First-principles data

| Compound | Functional | Newly formed Sb–C bond distance in product 1 [Å] | Sb-C Mayer BO (bond formed, product 1) | net atomic charge of Sb in the first product by Hirshfeld partitioning [e] | Distance between the newly bonded Zn and N atoms in the second product [Å] | Zn–N Mayer bond order in the second product (new bond) | Hirshfeld charge of the zinc atom in the second product [e] |
|---|---|---|---|---|---|---|---|
| gas-phase ligand exchange Sb(N(CH3)2)3 + Zn(C2H5)2 → Sb(N(CH3)2)2(C2H5) + Zn(N(CH3)2)(C2H5) | ωB97X-D3(BJ) | 2.14 | 1.04 | 0.39 | 1.82 | 0.98 | 0.50 |